Crystal & Case & Theory & Remark & Result \\
\hline
reaction Rh(C2H4)2(Cp)* + O* → Rh(C2H4)2* + cyclo[CH(O)CHCHCHCH]* on Rh(111) precovered with 10.2 O per nm² & 1.57 nm² of surface per periodic cell & harmonic transition-state theory on RPBE//rev-vdW-DF2 & includes a transfer of charge that depends on the cell, and is probably overstated; only an estimate, as no saddle converged; may be too fast, as any rise to the separated fragments isn't counted & 200 °C forward rate constant per site at unit coverages, log10(k/s⁻¹) -3.3; 300 °C forward rate constant per site at unit coverages, log10(k/s⁻¹) -0.3; 400 °C forward rate constant per site at unit coverages, log10(k/s⁻¹) 1.8 \\
amorphous In2O3 & In atom (bonded to 5 O; 3.57 Å from the defect) at two interstitial H from a split H2 (charge 0; as one H on metal and a hydroxyl; the metals nearest to either H are In at 1.7 Å, In at 2.7 Å, In at 2.8 Å, In at 2.9 Å and In at 3.2 Å) & HSE06 on r2SCAN geometries & such values missed their lab check, which had only other elements; a learned potential made the glass; includes a lasting rearrangement of the glass & ¹¹⁵In quadrupole coupling C_Q (eQV_zz/h) 208 MHz \\
bare α-Al2O3(0001) & ordered monolayer of the thiol C12H23F3S (R-SH → RS* + H*, R = 12,12,12-trifluorododecyl, H* on a surface anion), 3.83 molecules per nm², 3 per cell & r2SCAN+rVV10 on rev-vdW-DF2 geometries & this kind of calculation missed its lab check; such changes were mostly too negative; protons moved, so the layer isn't quite the equation's product; includes a rearrangement of the surface; a surface atom has sunk, which raises the work function, and another form may be as low & vacuum level shift ΔE$_{vac}$ on coating, excluding band bending 2.02 eV \\
α-cristobalite SiO2(101) with 4.9 single silanols per nm² & band of the Ru-C stretch of C bonded to O and Ru (one mode per cell) at the reacting site after the step O-Ru(C5H5)(CO)2* + H2O → O-Ru(OH)(CO)2* + CpH (earlier: RuCpEt(CO)2 binds at O-H and loses Et as C2H6), 1.6 nm² cell & DFT-PBEsol & such values missed their lab check in r2SCAN+rVV10; the product may have lower forms & ν̃_harm 589 cm^-1 \\
Ga(CH$_3$)$_3$ + SiHCl → Ga(SiHClCH$_3$)(CH$_3$)$_2$ (insertion, gas phase) & - & ωB97M-V//ωB97X-D3(BJ) & - & enthalpy change from reactants to products at 298 K -205.3 kJ/mol; Gibbs free energy of the products relative to the reactants at 100 °C and 1 bar -147.3 kJ/mol; Gibbs free energy of the products relative to the reactants at 200 °C and 1 bar -131.1 kJ/mol; Gibbs free energy of the products relative to the reactants at 300 °C and 1 bar -115.0 kJ/mol; Gibbs free energy of the products relative to the reactants at 400 °C and 1 bar -99.0 kJ/mol \\
gas-phase conversion of SiF(CH$_3$)$_3$ to SiF$_2$(CH$_3$)$_2$ via protonolysis by HF with release of CH$_4$ & - & transition-state theory with Eckart tunneling on CCSD(T)//ωB97X-D3(BJ) & the same calculation in ωB97M-V missed its lab check on rates & log10 of the bimolecular rate constant in cm³/(molecule·s) at 100 °C (high-pressure limit) -32.6; log10 of the bimolecular rate constant in cm³/(molecule·s) at 200 °C (high-pressure limit) -28.6; log10 of the bimolecular rate constant in cm³/(molecule·s) at 300 °C (high-pressure limit) -25.9; log10 of the bimolecular rate constant in cm³/(molecule·s) at 400 °C (high-pressure limit) -24.0 \\
amorphous In-Ga mixed oxide with a molar In-to-Ga ratio of 3:1 & O atom (bonded to 3 In and 1 Ga; 3.62 Å from the defect) at interstitial H (charge -1; as a hydroxyl; nearest metals In at 2.5 Å, In at 2.5 Å, In at 2.6 Å, In at 2.8 Å and In at 3.2 Å) & DFT (r2SCAN) & such values missed their lab check; a learned potential made the glass; metals trap two of the electrons, and in HSE06 such forms are almost never as stable as charge +1; includes a lasting rearrangement of the glass; the sign means little, as η is near 1 & oxygen-17 quadrupolar coupling C_Q -2.31 MHz; quadrupole asymmetry parameter η 0.99 \\
Si–O bond cleavage in the low-k organosilicate cluster model Si(OSiH$_3$)(CH$_3$)$_2$–OSiH$_3$ by F⁻ with NH$_4$⁺ in aqueous solution & reactants plus 3 explicit H2O, preformed etchant complex conc. 1 M, associative mechanism & r2SCAN-D4/SMD//B3LYP-D4 & this method missed its lab check & ΔG‡ at 25 °C (maximum rise in G from the reactants or any prior minimum) 75.9 kJ/mol; log₁₀(k$_{TST}$/s⁻¹) per bond (25 °C, [preassociated etchant] = 1 M) -0.5 \\
hydroxylated m-HfO$_2$($\bar{1}$11) slab with 2.3 singly coordinated and 2.3 bridge-bonded OH groups per nm² of surface & O atom (bonded to C and Ti) of intact adsorbed Ti(OMe)4, θ = 0.76 nm⁻² & PBEsol ΔSCF on r2SCAN+rVV10 geometries & its lab check passed, but had no case like this; a bond of the surface opens & O 1s binding energy (referenced to the vacuum level of the adsorbate-free surface, calibrated to one measured line) 537.58 eV; XPS chemical shift of O 1s from the substrate component 2.23 eV \\
Al(C2H5)3Cl* + RuCl3* -> Al(C2H5)2Cl* + Ru(C2H5)Cl3* on Al/Ru-terminated RuAl (110) & - & harmonic transition-state theory on optB88-vdW//rev-vdW-DF2 & the same calculation in rev-vdW-DF2 missed its lab check on barriers; a bond is so stretched that an adsorbate may be little more than its pieces; the barrier may be far too high, as the path may not begin at the reactant's lowest pose; no saddle, as the path falls straight to the products & 200 °C forward rate constant per site at unit coverages, log10(k/s⁻¹) 10.1; 300 °C forward rate constant per site at unit coverages, log10(k/s⁻¹) 10.4; 400 °C forward rate constant per site at unit coverages, log10(k/s⁻¹) 10.6 \\
fluorinated monoclinic ZrO$_2$(001) with a bridging F coverage of 7.5 per nm², in which 5.6 O per nm² have been replaced by 2 F each & reaction O(surface) + F2(g) → 2 F(surface) + 1/2 O2(g), simulation cell with a 1.07 nm² cross-section parallel to the surface & rev-vdW-DF2//r2SCAN+rVV10 & not checked against measurements & average reaction energy from zero to this coverage -4.31 eV \\
vertically stacked bilayer of SnSSe over SnS$_2$ (SnSSe ordered S-Sn-Se from below) at the midway point between AbC AbC and AbC BcA stacking & site order bottom to top, uppercase = anion, coherently strained layers & DFT (LDA) & not checked against measurements & E$_{rel}$ (reference: AbC AbC stacking) 34.64 meV per unit cell; interlayer distance between facing atomic planes 2.944 angstrom; Δφ (electrostatic potential in vacuum, above minus below) 292.1 mV \\
the reaction AlH(CH3)2* → Al(CH3)2* + H* on Al/Sc-terminated Al3Sc(111) precovered with 10.3 Sc per nm² & 1.16 nm² cell & harmonic transition-state theory on RPBE//rev-vdW-DF2 & - & log10 of the reactive sticking coefficient at 300 °C 0.0 \\
hydroxylated hexagonal La2O3(0001), with 10.0 OH per nm² & band of the O-H stretch of weakly hydrogen-bonded OH bonded to two La (one mode per cell) at the reacting site before the step O-H* + MoO2Cl2 → O-MoO2Cl* + HCl, 1.2 nm² cell & DFT-PBEsol & not checked against measurements; one of several forms of this termination & surface-normal component of the infrared intensity per cell 0.1 km/mol \\
amorphous Ga-Zn mixed oxide with a molar Ga-to-Zn ratio of 5:1 & Ga atom (bonded to 5 O at 1.92 to 1.97 Å), non-defective cell, melt-quench realization 4 & DFT (r2SCAN) & such values missed their lab check; a learned potential made the glass & NQCC C_Q for Ga-71 22.4 MHz; quadrupole asymmetry parameter η 0.32 \\
Al(CH$_3$)$_2$Cl* → Al(CH$_3$)Cl* + CH$_3$* on F-precovered, Al-terminated Al$_3$Ta(110) (15.1 F/nm²) & 1.4 nm² of surface per periodic cell & RPBE//rev-vdW-DF2 & the layer has a lower arrangement that the search missed; the saddle has no imaginary mode on a rigid slab; the surface itself rearranges; counts from the reactant's rearranged layer; the search may have missed a lower arrangement of the layer; may include a further rebuilding of the surface; any barrier to entering the layer is left out & TS energy vs. gas-phase reactant 1.32 eV \\